{"compound": "orthorhombic Nb₂PdPt", "space_group": "No. 65", "method": "DFT-r2SCAN", "electric field gradient V_zz at Nb [×10²¹ V/m²]": 2.35, "EFG asymmetry parameter η at the Pd site": 0.30}
{"compound": "cubic Ca₂Nb₂O₇(110)/orthorhombic GeSe(001) heterointerface", "method": "r2SCAN+rVV10 with HSE06 band edges", "band offset VBM(film) − VBM(substrate) [eV]": -1.94, "band offset CBM(film) − CBM(substrate) [eV]": -0.35}
{"compound": "amorphous In₂O₃", "system": "interstitial nickel atom (Niᵢ), averaged over sites", "method": "DFT-r2SCAN", "remark": "the same calculation in HSE06 failed its lab check; a learned potential made the glass", "transition level ε(4+/2+) measured from the VBM [eV]": 0.08}
{"compound": "Sc2RhPuO8", "space_group": "Cmmm", "method": "DFT-r2SCAN", "electron effective mass along [001] [m0]": 3.2, "a-axis electron effective mass [m0]": 19, "effective electron mass in the b direction [m0]": 23}
{"compound": "tetragonal Sc₂Mg₂Fe", "space_group": "No. 139", "method": "DFT-r2SCAN", "average iron spin moment with its induced spin polarisation included [μB]": 1.3}
{"compound": "amorphous Sb-S-Ge (35 at.% S and 8 at.% Ge, balance Sb)", "method": "r2SCAN with HSE06's shift", "remark": "a learned potential made the glass; this method failed a lab check: Tauc gap, between like materials", "calculated Tauc-plot optical bandgap [eV]": 0.544}
{"compound": "monoclinic CuAuTeSe₃", "space_group": "No. 11", "system": "197Au Mössbauer spectroscopy", "method": "DFT-r2SCAN", "quadrupole splitting (QS) at the Au site [mm/s]": 2.43, "electric field gradient V_zz at Au [×10²¹ V/m²]": 22.9, "EFG asymmetry parameter η at the Au site": 0.11}
{"compound": "monoclinic La₈RuRh₂Ir", "space_group": "No. 10", "method": "DFT-r2SCAN", "electric field gradient V_zz at Ir [×10²¹ V/m²]": 12.0, "EFG asymmetry parameter η at the Ir site": 0.06, "unsigned quadrupole coupling constant (QCC) of Ir [MHz]": 237, "position of the highest-frequency peak in the iridium NQR spectrum [MHz]": 119}